DFT results

Within DFT (PBEsol), orthorhombic KRb3C4O4 (space group Amm2, no. 38) (remark: doubtful: the cell and its end members may not have kept one structure) is found to have an energy of mixing from KCO and RbCO in the I4/mmm structure of 4.184 meV/atom.